Calculated properties

rhombohedral KRbCdSnCl6 in R3 was studied in PET-OMAD-S (machine-learned potential) (remark: doubtful: the cell and its end members may not have kept one structure), where its enthalpy of mixing ΔH_mix from the R-3 end members Rb2CdSnCl6 and K2CdSnCl6 equals 0.985 meV atom⁻¹.